DFT results

Slack's formula on r2SCAN+U's elastic constants predicts that tetragonal bismuth copper oxide (Bi₂CuO₄) (space group #130) has a lattice thermal conductivity at 300 K from the Slack model of 0.9 W/mK.